How well do first-principles methods describe Kr (Fm-3m)?

### Lattice constant a
| source | value | notes |
|---|---|---|
| HSE06+D3 | 6.028 Å | calculated |
| experiment | 5.71 Å | fcc |
| experiment | 5.721 Å | fcc, 58 K |
| experiment | 5.72 Å | fcc |